First-principles data

According to r2SCAN, an O atom (bonded to 1 In and 2 Ga; 3.83 Å from the defect) at interstitial H (charge -1; as a hydroxyl; nearest metals In at 2.5 Å, In at 2.6 Å, In at 2.8 Å, In at 3.0 Å and In at 3.3 Å) in amorphous In-Ga-O with In:Ga = 3:1 (remark: not checked against measurements; a learned potential made the glass; it may ionize in a larger cell; metals trap two of the electrons, and in HSE06 such forms are almost never as stable as charge +1; without the cell's charged background, about 0.2 eV higher per unit of positive charge; with the core hole its sign may differ) has an initial-state O 1s binding-energy shift (relative to its element's mean in the defect-free film) of 0.51 eV and an initial-state O 1s binding-energy shift (relative to the same atom without the defect) of 0.07 eV. According to r2SCAN, an O atom (bonded to 4 In; 3.95 Å from the defect) at an O vacancy (charge 0; the missing O was bonded to 3 In and 1 Zn; nearest metals Zn at 1.7 Å, In at 2.0 Å, In at 2.2 Å, In at 2.8 Å and Zn at 3.0 Å) in amorphous phase of In-Ga-Zn-O with 5:1:3 cation stoichiometry (remark: not checked against measurements; a learned potential made the glass; it may ionize in a larger cell; with the core hole its sign may differ) has an initial-state O 1s binding-energy shift (relative to its element's mean in the defect-free film) of 0.04 eV and an initial-state O 1s binding-energy shift (relative to the same atom without the defect) of -0.03 eV. At the r2SCAN level, an O atom (bonded to 2 Ga and 1 Zn; 2.80 Å from the defect) at an O vacancy (charge +2; the missing O was bonded to 2 Ga and 1 Zn; nearest metals Ga at 2.0 Å, Ga at 2.1 Å, Zn at 2.5 Å, Ga at 3.3 Å and Ga at 3.4 Å) in amorphous Ga-Zn oxide (Ga:Zn = 1:1) (remark: not checked against measurements; a learned potential made the glass; without the cell's charged background, about 0.2 eV higher per unit of positive charge; with the core hole its sign may differ) shows an initial-state O 1s binding-energy shift (relative to its element's mean in the defect-free film) of 0.24 eV and an initial-state O 1s binding-energy shift (relative to the same atom without the defect) of 0.46 eV. According to r2SCAN, an O atom (bonded to 4 In; 3.37 Å from the defect) at an O vacancy with one H 2.8 Å away (charge -1; as H on metal; the missing O was bonded to 3 In; the metals nearest to the vacant site are In at 1.5 Å, In at 1.9 Å, In at 2.3 Å, In at 2.8 Å and In at 3.4 Å) in amorphous In-Zn-O with In:Zn = 5:1 (remark: not checked against measurements; a learned potential made the glass; metals trap two of the electrons, and in HSE06 such forms are almost never as stable as charge +1; without the cell's charged background, about 0.2 eV higher per unit of positive charge; with the core hole its sign may differ) has an initial-state O 1s binding-energy shift (relative to its element's mean in the defect-free film) of 0.65 eV and an initial-state O 1s binding-energy shift (relative to the same atom without the defect) of 0.03 eV. According to r2SCAN, an O atom (bonded to 3 Ga; to 1 In and 3 Ga without the defect; 2.95 Å from the defect) at an O vacancy with one H 4.1 Å away (charge +1; as H on metal; the missing O was bonded to 3 Ga; the metals nearest to the vacant site are Ga at 2.2 Å, Ga at 2.6 Å, Ga at 2.9 Å, Ga at 3.1 Å and Ga at 3.1 Å) in amorphous In-Ga oxide (In:Ga = 1:5) (remark: not checked against measurements; a learned potential made the glass; without the cell's charged background, about 0.2 eV higher per unit of positive charge; with the core hole its sign may differ) has an initial-state O 1s binding-energy shift (relative to its element's mean in the defect-free film) of -0.08 eV and an initial-state O 1s binding-energy shift (relative to the same atom without the defect) of -0.49 eV. At the r2SCAN level, an O atom (bonded to 3 Ga; 3.12 Å from the defect) at interstitial H (charge +1; as a hydroxyl; nearest metals Ga at 2.5 Å, Ga at 2.5 Å, Ga at 2.6 Å, Ga at 2.8 Å and Ga at 2.8 Å) in Ga2O3 (amorphous) (remark: not checked against measurements; a learned potential made the glass; without the cell's charged background, about 0.2 eV higher per unit of positive charge; with the core hole its sign may differ) shows an initial-state O 1s binding-energy shift (relative to its element's mean in the defect-free film) of -0.11 eV and an initial-state O 1s binding-energy shift (relative to the same atom without the defect) of 0.00 eV. According to r2SCAN, an O atom (neighbours Ga at 1.89 Å (which has 4 O), In at 2.16 Å (4 O), In at 2.19 Å (5 O), In at 2.44 Å (5 O); 2.53 Å from the defect) at an O vacancy holding one H (charge +1; as H on metal; the missing O was bonded to 3 In; nearest metals In at 2.1 Å, In at 2.2 Å, In at 2.6 Å, Ga at 2.7 Å and Ga at 3.2 Å) in amorphous phase of In-Ga-Zn-O with 2:1:3 cation stoichiometry (remark: not checked against measurements; a learned potential made the glass; without the cell's charged background, about 0.2 eV higher per unit of positive charge; with the core hole its sign may differ) has an initial-state O 1s binding-energy shift (relative to its element's mean in the defect-free film) of 0.41 eV and an initial-state O 1s binding-energy shift (relative to the same atom without the defect) of 0.45 eV. At the r2SCAN level, an O atom (bonded to 1 In and 3 Zn; 3.63 Å from the defect) at interstitial H (charge -1; as H on metal; nearest metals Zn at 1.6 Å, Zn at 1.7 Å, In at 3.0 Å, Zn at 3.0 Å and In at 3.1 Å) in amorphous In-Zn oxide (In:Zn = 1:3) (remark: not checked against measurements; a learned potential made the glass; the structure isn't a minimum in HSE06; usually not the lowest form at this charge; without the cell's charged background, about 0.2 eV higher per unit of positive charge; with the core hole its sign may differ) shows an initial-state O 1s binding-energy shift (relative to its element's mean in the defect-free film) of -0.42 eV and an initial-state O 1s binding-energy shift (relative to the same atom without the defect) of -0.03 eV. At the r2SCAN level, an O atom (bonded to 3 In and 1 Ga; 2.69 Å from the defect) at an O vacancy holding two H (charge +2; as one H on metal and a hydroxyl; the missing O was bonded to 1 In and 2 Ga; nearest metals Ga at 1.8 Å, Ga at 2.0 Å, In at 2.6 Å, In at 3.3 Å and In at 3.3 Å) in amorphous In-Ga-O with In:Ga = 2:1 (remark: not checked against measurements; a learned potential made the glass; includes a lasting rearrangement of the glass; without the cell's charged background, about 0.2 eV higher per unit of positive charge; with the core hole its sign may differ) shows an initial-state O 1s binding-energy shift (relative to its element's mean in the defect-free film) of 0.61 eV and an initial-state O 1s binding-energy shift (relative to the same atom without the defect) of 0.09 eV. According to r2SCAN, an O atom (bonded to 3 In and 1 Ga; 3.41 Å from the defect) at interstitial H (charge +1; as a hydroxyl; nearest metals In at 2.6 Å, In at 2.6 Å, In at 3.0 Å, In at 3.4 Å and In at 3.4 Å) in amorphous In-Ga oxide (In:Ga = 1:1) (remark: not checked against measurements; a learned potential made the glass; without the cell's charged background, about 0.2 eV higher per unit of positive charge; with the core hole its sign may differ) has an initial-state O 1s binding-energy shift (relative to its element's mean in the defect-free film) of 0.09 eV and an initial-state O 1s binding-energy shift (relative to the same atom without the defect) of 0.02 eV. At the r2SCAN level, an O atom (bonded to 2 Ga and 1 Zn; 2.65 Å from the defect) at an O vacancy (charge +2; the missing O was bonded to 2 In, 1 Ga and 1 Zn; nearest metals In at 2.3 Å, In at 2.5 Å, Ga at 2.5 Å, Zn at 2.5 Å and In at 3.3 Å) in amorphous phase of In-Ga-Zn-O with 1:2:1 cation stoichiometry (remark: not checked against measurements; a learned potential made the glass; without the cell's charged background, about 0.2 eV higher per unit of positive charge; with the core hole its sign may differ) shows an initial-state O 1s binding-energy shift (relative to its element's mean in the defect-free film) of 0.55 eV and an initial-state O 1s binding-energy shift (relative to the same atom without the defect) of 0.67 eV. At the r2SCAN level, an O atom (bonded to 1 Ga and 3 Zn; 3.37 Å from the defect) at an O vacancy holding two H (charge +2; as one H on metal and a hydroxyl; the missing O was bonded to 2 Ga and 1 Zn; nearest metals Ga at 1.9 Å, Ga at 1.9 Å, Ga at 2.9 Å, Zn at 3.0 Å and Zn at 3.3 Å) in amorphous Ga-Zn-O with Ga:Zn = 1:2 (remark: not checked against measurements; a learned potential made the glass; without the cell's charged background, about 0.2 eV higher per unit of positive charge; with the core hole its sign may differ) shows an initial-state O 1s binding-energy shift (relative to its element's mean in the defect-free film) of -0.73 eV and an initial-state O 1s binding-energy shift (relative to the same atom without the defect) of -0.04 eV.